Computed values

DFT-PBEsol run on Cu₂Al₃ (P3̄m1), +1.6% (101̄0) biaxial strain finished: N(E) within ~0.2 eV of EF = 0.280 states/eV per atom, strain energy = 4.274 meV/atom, ⟨σ∥⟩ (tension positive) = 3.010 GPa